Relaxed structures from a DFT study of a regular O atom near the interface of nitrided SiO2 on the polar faces of 4H-SiC

They can include metastable forms and reference structures, such as a clean host or a free molecule. Learned potentials proposed many of the starting structures, and made any amorphous part.

A reaction's end (C83H4N13O62Si122, charge +1), relaxed in HSE06:
284
Lattice="11.0972 0 0 -0.4268 11.089 0 -0.4669 -0.38 26.8402" pbc="T T T"
C 7.987 0.676 0.575
C 2.027 2.055 0.722
C 3.286 7.283 0.702
C 0.206 7.941 0.698
C 10.127 2.932 0.821
C 6.341 6.506 0.756
N 5.012 1.371 0.941
N 7.123 3.599 0.932
C 1.214 5.051 0.876
N 8.376 8.776 0.911
N 5.409 9.555 0.89
N 10.545 10.961 0.917
N 4.2 4.276 0.985
N 9.254 5.814 1.032
N 2.453 10.243 0.96
Si 9.742 1.112 1.341
Si 5.026 7.842 1.302
Si 10.048 9.277 1.325
Si 7.1 9.977 1.299
Si 1.582 0.314 1.382
Si 6.675 1.885 1.385
Si 3.763 2.583 1.384
Si 5.843 4.776 1.447
Si 2.949 5.511 1.443
Si 8.047 7.068 1.427
Si 1.996 8.543 1.354
Si 4.14 10.746 1.389
Si 0.781 3.326 1.454
Si 8.795 4.146 1.494
Si -0.152 6.248 1.492
C 9.685 1.127 3.228
C 4.997 7.763 3.21
C 1.995 8.49 3.243
C 10.129 9.232 3.226
C 7.132 10.021 3.207
C 1.581 0.372 3.262
C 6.717 1.854 3.255
C 3.715 2.583 3.27
C 0.748 3.327 3.307
C 8.835 4.079 3.33
C 5.867 4.814 3.305
C 2.887 5.556 3.304
C -0.115 6.281 3.335
C 7.981 7.048 3.293
C 4.146 10.726 3.265
Si 6.278 0.132 3.898
Si 3.29 0.862 3.909
Si 0.306 1.596 3.904
Si 8.412 2.343 3.915
Si 5.427 3.083 3.915
Si 2.459 3.823 3.93
Si 10.557 4.558 3.947
Si 7.558 5.325 3.945
Si 4.588 6.054 3.917
Si 1.597 6.781 3.926
Si 9.693 7.532 3.925
Si 6.7 8.288 3.881
Si 3.713 8.997 3.881
Si 0.727 9.731 3.892
Si 8.842 10.476 3.868
C 6.28 0.133 5.789
C 3.294 0.867 5.795
C 0.304 1.601 5.786
C 8.416 2.344 5.795
C 5.436 3.087 5.795
C 2.452 3.828 5.804
C 10.553 4.563 5.814
C 7.56 5.319 5.814
C 4.586 6.055 5.797
C 1.593 6.785 5.807
C 9.691 7.531 5.802
C 6.698 8.277 5.78
C 3.715 8.997 5.78
C 0.731 9.73 5.781
C 8.84 10.474 5.763
Si 1.585 0.363 6.409
Si 9.694 1.103 6.407
Si 6.71 1.854 6.429
Si 3.731 2.594 6.421
Si 0.741 3.329 6.42
Si 8.837 4.079 6.419
Si 5.855 4.817 6.433
Si 2.881 5.557 6.424
Si -0.123 6.3 6.422
Si 7.982 7.045 6.431
Si 4.998 7.777 6.427
Si 2.012 8.508 6.433
Si 10.122 9.252 6.423
Si 7.132 9.993 6.417
Si 4.144 10.723 6.423
C 1.589 0.36 8.283
C 9.694 1.1 8.278
C 6.71 1.859 8.31
C 3.738 2.6 8.293
C 0.741 3.333 8.294
C 8.831 4.086 8.284
C 5.852 4.817 8.314
C 2.883 5.559 8.297
C -0.129 6.306 8.291
C 7.985 7.042 8.316
C 4.996 7.773 8.313
C 2.01 8.508 8.325
C 10.123 9.257 8.31
C 7.131 9.991 8.304
C 4.144 10.723 8.313
Si -0.112 -0.109 8.941
Si 7.99 0.626 8.94
Si 5.001 1.362 8.945
Si 2.04 2.074 8.892
Si 10.097 2.834 8.87
Si 7.135 3.59 8.942
Si 1.169 5.093 8.894
Si 9.272 5.802 8.939
Si 8.416 8.77 8.945
Si 4.148 4.323 8.954
Si 6.276 6.543 8.95
Si 3.292 7.276 8.962
Si 0.296 8.019 8.958
Si 5.424 9.491 8.951
Si 2.434 10.232 8.961
C 2.05 2.065 10.748
C 10.089 2.834 10.714
C -0.104 -0.098 10.841
C 7.992 0.632 10.832
C 4.996 1.365 10.835
C 7.142 3.596 10.831
C 1.17 5.107 10.75
C 9.276 5.8 10.834
C 6.279 6.544 10.84
C 8.418 8.779 10.834
C 5.418 9.482 10.847
C 4.151 4.327 10.857
C 3.283 7.269 10.864
C 0.283 8.017 10.861
C 2.427 10.228 10.867
Si 0.737 3.333 11.144
Si 9.713 1.143 11.438
Si 6.703 1.872 11.443
Si 8.87 4.063 11.439
Si 7.995 7.047 11.438
Si 1.594 0.394 11.507
Si 3.708 2.599 11.465
Si 5.869 4.821 11.481
Si 2.848 5.539 11.493
Si -0.117 6.275 11.492
Si 4.99 7.75 11.496
Si 1.988 8.494 11.489
Si 10.122 9.28 11.479
Si 7.123 9.999 11.457
Si 4.144 10.725 11.465
C 0.738 3.329 12.866
C 9.731 1.172 13.333
C 6.687 1.886 13.31
C 8.003 7.06 13.299
C 7.113 10.011 13.341
C 3.692 2.614 13.37
C 8.908 4.052 13.353
C 5.91 4.833 13.392
C 2.828 5.502 13.427
C -0.125 6.252 13.441
C 4.972 7.722 13.414
C 1.97 8.485 13.372
C 10.116 9.315 13.385
C 4.141 10.713 13.353
C 1.596 0.418 13.491
Si 6.26 0.164 13.947
Si 0.362 1.841 13.89
Si 8.412 2.36 13.921
Si 2.214 3.736 13.883
Si -0.369 4.382 13.894
Si 7.67 5.333 13.921
Si 3.687 8.983 13.928
Si 8.806 10.557 13.944
Si 3.339 0.89 14.004
Si 5.425 3.13 13.989
Si 9.682 7.585 13.955
Si 6.703 8.265 13.968
Si 4.555 5.962 14.053
Si 1.57 6.733 14.082
Si 0.722 9.745 14.068
C 0.738 3.3 15.179
H 6.716 8.26 15.448
O 7.963 5.458 15.533
O 3.488 8.942 15.549
O 3.647 0.973 15.626
O 8.396 2.199 15.559
O 8.555 10.746 15.578
N 6.309 0.42 15.69
O 4.552 5.678 15.692
N 9.512 7.782 15.668
N 5.377 3.11 15.751
N 0.74 9.431 15.814
N 1.634 6.799 15.86
Si 7.931 0.766 16.186
Si 5.062 1.473 16.286
H 0.721 3.272 16.267
Si 2.133 8.441 16.285
Si 8.995 6.325 16.425
Si 5.015 4.501 16.73
O 10.365 5.451 16.698
Si -0.614 8.781 16.695
Si 0.613 6.265 17.173
O 6.12 5.188 17.713
O 8.229 6.772 17.747
O 0.036 7.691 17.722
O 7.939 0.889 17.768
O 3.926 3.937 17.837
O 2.595 8.432 17.812
O 9.78 9.698 17.83
O 4.904 1.523 17.903
Si 6.876 6.365 18.51
O 1.153 5.666 18.607
Si 3.99 2.587 18.74
O 5.965 7.697 18.676
O 0.26 0.667 18.849
O 2.506 1.99 18.947
Si 10.001 10.474 19.221
Si 7.626 0.392 19.257
Si 2.473 8.863 19.344
O 6.014 10.37 19.291
O 2.06 10.425 19.366
Si 1.716 0.745 19.558
Si 5.539 8.865 19.709
O 8.981 -0.274 19.794
O 7.431 5.845 19.932
Si 0.68 6.396 20.013
O 3.954 8.794 19.982
O 7.429 1.725 20.15
O 10.139 6.238 20.122
O 1.439 7.849 20.086
O 4.605 2.779 20.218
O -0.389 9.826 20.571
Si 8.799 5.543 20.735
O 8.91 3.914 20.844
O 6.264 8.511 21.107
O 1.435 0.872 21.165
Si 7.908 2.735 21.324
O 1.178 5.682 21.39
Si 5.112 2.613 21.731
Si 0.21 10.698 21.817
O 6.528 3.388 21.888
O 5.437 1.081 22.18
O 8.565 6.132 22.218
O 7.584 10.478 22.263
O 8.639 1.906 22.526
Si 6.605 9.223 22.489
O 10.532 0.108 22.759
O 3.979 3.11 22.755
O 1.235 9.921 22.806
Si 8.992 0.406 23.01
Si 1.287 5.79 22.986
O 5.283 9.786 23.224
O 7.328 8.17 23.432
Si 5.255 0.206 23.517
O 1.827 4.377 23.522
Si 7.723 6.619 23.479
O 2.334 6.922 23.46
O 6.397 5.712 23.685
O -0.096 6.114 23.754
O 3.707 0.215 23.886
Si 3.172 3.668 24.021
Si 2.012 10.356 24.16
O 8.725 0.188 24.627
O 4.574 7.322 24.704
O 6.141 0.78 24.793
O 4.193 4.68 24.768
Si 5.28 5.871 24.83
O 8.631 6.557 24.8
Si 2.976 7.527 24.801
O 2.543 9.058 24.935
O 1.488 0.141 25.127
O 2.614 2.554 25.061
Si 10.117 6.081 25.098
O -0.085 2.158 25.218
O 8.116 2.455 25.454
O 9.928 4.485 25.471
Si 7.552 0.748 25.569
Si 1.42 1.653 25.687
Si 9.791 2.954 25.887
H 7.482 3.022 25.972
O 2.531 6.714 26.14
O -0.303 7.142 26.145
O 6.105 5.847 26.216
H 0.799 4.69 26.627
